{"compound": "α-cristobalite SiO2(101) surface with 4.9 single silanols/nm²", "system": "etch step (*O)2SiF2 + CHF3(g) → (*O)SiF3 + *OCHF2 (CHF3 breaking the Si-O back bond; once the site has reacted with 1 HF), 1.63 nm² cell", "method": "r2SCAN+rVV10", "remark": "charges from the smooth valence density", "sum of the Bader charges of the atoms from the gas phase at the TS [e]": -0.04, "net charge of the gas-derived atoms from Bader analysis of the adsorbed product state [e]": -0.26}